Compound; Symmetry; System; Theory; Remark; Result; measured
Cd3In; Immm; (010) surface, 5.5 Å film; DFT-PBEsol; -; "mean distance to the nearest neighbour 2.910 Å; distance between the film's outermost nuclei 2.934 Å; shortest distance between two atoms 2.910 Å"; -
W; Im-3m; (311) surface, 4.8 Å film; DFT-PBE; -; surface energy 3.60 J/m²; W (Im-3m): mean surface energy = 2.9 J/m² (crystal-vapour)
trigonal C1 Ge1 Pb1 Te1; P3m1, No. 156; -; DFT-PBE; -; "density of states within about 0.2 eV of the Fermi level 0.240 states/eV per atom; mean Fermi velocity 12.20 10⁵ m/s"; -
zinc-blende SnC; F-43m; (110) surface, 5.3 Å film, hydrogen-capped; HSE06@PBE; -; electron affinity 2.09 eV; -
trigonal Ce2 S6 Zr1; P-3m1, No. 164; neutral Ce-on-Zr antisite defect (CeZr), 36-atom host supercell; r²SCAN+D3(BJ)-ATM; -; "calculated widest gap near the Fermi level 0.598 eV; calculated gap between filled and empty levels 0.598 eV"; -
IrCuAl4; I422; (100) surface, 6.0 Å film; DFT-PBE; doubtful: it includes the strain energy of another functional's geometry; surface energy 1.63 J/m²; -
rhombohedral Br6 Ge1 Zn1; R3, No. 146; -; PBEsol+D3; without LO-TO splitting; top optical phonon 242 cm⁻¹; -
monoclinic Al1 Ga2 In1 P4; Cm, No. 8; (0 1 0)-oriented surface, 7.9 Å thin film; PBE+D3(BJ); -; electron affinity 3.80 eV; -